Computed values

compound & symmetry & case & method & remark & result \\
\hline
initially bare TiO$_{2}$-terminated tetragonal SrTiO$_{3}$(001) surface with 2 Cl in place of each of 7.4 O per nm² & - & reaction O(surface) + 2 HCl(g) → 2 Cl(surface) + H2O(g), cell area 1.21 nm² & RPBE//r2SCAN+rVV10 & not checked against measurements; a rebuilt layer, which a real surface needn't reach & avg. reaction energy, zero to current coverage -1.02 eV; avg. reaction energy, initial coverage 5.0 nm⁻², final coverage as stated -0.93 eV \\
α-cristobalite SiO2(101) with 4.9 Si-H per nm² & - & etch step (*O)3SiH + HF(g) + H2O(g) → (*O)2SiHF + *OH + H2O(g) (HF breaking the Si-O back bond, with H2O as the proton's relay), 1.63 nm² cell & r2SCAN+rVV10 & - & highest occupied energy level of the slab relative to vacuum after the reaction step and removal of any gaseous product -7.97 eV; E$_{LUMO}$ of the reacted slab (E$_{vac}$ = 0, any gas product removed) -0.71 eV; dipole moment change Δμ$_{z}$ per cell (z pointing out of the surface, after minus before the step, any volatile product removed) 0.03 e Å \\
a-InGaZnO (In:Ga:Zn = 5:1:6) & - & O atom (bonded to 2 In and 2 Zn; 3.12 Å from the defect) at an O vacancy with one H 2.0 Å away (charge -1; as H on metal; the missing O was bonded to 1 In, 1 Ga and 1 Zn; the metals nearest to the vacant site are Zn at 1.6 Å, Ga at 1.7 Å, In at 2.3 Å, Zn at 3.4 Å and In at 3.4 Å) & LAK on r2SCAN geometries & such values missed their lab check; a learned potential made the glass; it may ionize in a larger cell; metals trap two of the electrons, and in HSE06 such forms are almost never as stable as charge +1 & ¹⁷O quadrupole coupling constant (C_Q) 2.95 MHz \\
GaAlSb$_{2}$ & P-4m2 & hydrogen-for-antimony substitution, chemically ordered alloy & DD-RSH-CAM & - & nearest-neighbour H–Al distance, charge state 0 1.69 Å; distance of the H atom from the lattice site, charge 0 1.29 Å; nearest-neighbour H–Al distance, charge state -1 1.67 Å; distance of the H atom from the lattice site, charge -1 1.31 Å; nearest-neighbour H–Al distance, charge state -2 1.67 Å; distance of the H atom from the lattice site, charge -2 1.23 Å \\